Calculated properties

| Compound | Symmetry | System | Functional | Remark | Result |
|---|---|---|---|---|---|
| wurtzite ZnO | P63mc | N on O's site | r²SCAN, against HSE06's band edges | - | E_C − E_D 1.71 eV; acceptor transition level relative to the valence band maximum 1.57 eV; distance of the deepest charge transition level from the closer band edge 0.96 eV |
| C₅H₄O₂N₄ | P1̄ | Co atom occupying a N lattice site | r²SCAN+rVV10, against HSE06's band edges | - | E_C − E_D 2.39 eV; acceptor transition level relative to the valence band maximum 2.32 eV; distance of the deepest charge transition level from the closer band edge 0.83 eV |
| AlTaO4 | C2/m | interstitial Li | r²SCAN, against HSE06's band edges | - | E_C − E_D 0.75 eV; distance of the deepest charge transition level from the closer band edge 0.75 eV |
| MgSn₂O₅ | Cmcm | Mn atom occupying a Mg lattice site | r²SCAN, against HSE06's band edges | - | E_C − E_D 0.70 eV; distance of the deepest charge transition level from the closer band edge 1.32 eV |
| K2SrTh2Mo6O24 | P-1 | Cu on Sr's site | r²SCAN, against HSE06's band edges | - | E_C − E_D 2.74 eV; acceptor transition level relative to the valence band maximum 2.72 eV; distance of the deepest charge transition level from the closer band edge 1.30 eV |
| Cu₂HgGeSe₂S₂ | C2 | Ni interstitial | r²SCAN, against HSE06's band edges | - | E_C − E_D 0.20 eV; distance of the deepest charge transition level from the closer band edge 0.20 eV |
| Ta₉VO₂₅ | I4̄ | Sn atom occupying a vanadium lattice site | r²SCAN, against HSE06's band edges | - | E_C − E_D 2.97 eV; acceptor transition level relative to the valence band maximum 1.08 eV; distance of the deepest charge transition level from the closer band edge 1.08 eV |
| SnSi₂O₆ | C2/c | As interstitial | r²SCAN, against HSE06's band edges | - | E_C − E_D 1.51 eV; acceptor transition level relative to the valence band maximum 5.08 eV; distance of the deepest charge transition level from the closer band edge 2.29 eV |
| Bi₃ScS₆ | R3̄ | Sr atom occupying a Bi lattice site | r²SCAN, against HSE06's band edges | - | E_C − E_D 1.87 eV; acceptor transition level relative to the valence band maximum 0.57 eV; distance of the deepest charge transition level from the closer band edge 0.57 eV |
| SnGeO₄ | Cmmm | Cu interstitial | a hydrogen-like model (on r²SCAN's band mass) | a hydrogen-like estimate | E_C − E_D 0.02 eV |
| InAsSe3 | Cmc21 | interstitial Se | r²SCAN+rVV10, against HSE06's band edges | - | E_C − E_D 0.89 eV; distance of the deepest charge transition level from the closer band edge 0.33 eV |
| Ag₂AlBS₄ | I4̄ | Cl interstitial | r²SCAN, against HSE06's band edges | - | E_C − E_D 2.19 eV; acceptor transition level relative to the valence band maximum 1.30 eV; distance of the deepest charge transition level from the closer band edge 1.30 eV |
| AsS | Pbcn | P interstitial | r²SCAN+rVV10, against HSE06's band edges | - | E_C − E_D 0.75 eV; acceptor transition level relative to the valence band maximum 0.46 eV; distance of the deepest charge transition level from the closer band edge 0.46 eV |
| Ge₄Se₉ | Pca2₁ | In atom occupying a Ge lattice site | r²SCAN+rVV10, against HSE06's band edges | - | E_C − E_D 2.14 eV; acceptor transition level relative to the valence band maximum 0.71 eV; distance of the deepest charge transition level from the closer band edge 0.71 eV; defect emission peak energy 1.04 eV; classical energy barrier to non-radiative capture at the defect 0.53 eV |
| Ba₂CdAs₂ | Cmc2₁ | H interstitial | r²SCAN, against HSE06's band edges | - | E_C − E_D 0.33 eV; distance of the deepest charge transition level from the closer band edge 0.33 eV; acceptor transition level relative to the valence band maximum 0.69 eV; formation energy of interstitial H⁺ with the Fermi level at the valence band maximum 0.56 eV |
| Al4TiO8 | C2/m | Mn on Al's site | r²SCAN, against HSE06's band edges | - | E_C − E_D 1.31 eV; acceptor transition level relative to the valence band maximum 3.43 eV; distance of the deepest charge transition level from the closer band edge 1.31 eV |